Computed values

polar orthorhombic (Pca2_1) Hf₀.₅Zr₀.₅O₂, Sc on 6.25% of cation sites, compensating O vacancies on 1.56% of O sites, uncompensated O vacancies on 3.12% of O sites, stress-free, one Hf₁₅Zr₁₅Sc₂O₆₁ SQS, homogeneous ferroelectric reversal along the tetragonal-mediated path by DFT (LDA) (remark: the same calculation in r2SCAN+rVV10 missed its lab check; real films switch at far lower fields) → intrinsic switching field from the maximum slope of the energy path, forward 9.9 MV/cm, intrinsic switching field from the maximum slope of the energy path, backward 9.8 MV/cm
polar o-Hf₀.₅Zr₀.₅O₂ with 3.12% of the cations replaced by Mg and 1.56% of the O sites left vacant as compensation, biaxially strained (-1%) (111) film, single Zr₁₆Hf₁₅MgO₆₃ SQS, coherent polarization reversal, O-crossing path through Pbcm (cation planes traversed) by DFT (LDA) (remark: the same calculation in r2SCAN+rVV10 missed its lab check; real films switch at far lower fields) → intrinsic switching field from the maximum slope of the energy path, forward 16.0 MV/cm, intrinsic switching field from the maximum slope of the energy path, backward 16.4 MV/cm
B-doped wurtzite AlN with B on 8.33% of cation sites, (0001)-oriented film at -3% epitaxial strain, biaxial, one Al₄₄B₄N₄₈ special quasirandom structure, uniform switching through the hexagonal layered (h-BN-type) phase by DFT (PBEsol) (remark: the same calculation in r2SCAN+rVV10 missed its lab check; real films switch at far lower fields) → intrinsic switching field from the maximum slope of the energy path, forward 49.7 MV/cm, intrinsic switching field from the maximum slope of the energy path, backward 50.6 MV/cm
orthorhombic Pca2₁ HfO₂ with Zr on 75% of cation sites, the dopants ordered in consecutive neighbouring cation planes perpendicular to the polar phase's a axis, zero stress, Zr₂₄Hf₈O₆₄ supercell, homogeneous polarization switching via the tetragonal phase by r²SCAN+rVV10 (remark: this method missed its lab check; real films switch at far lower fields) → intrinsic switching field from the maximum slope of the energy path, forward 12.8 MV/cm, intrinsic switching field from the maximum slope of the energy path, backward 12.8 MV/cm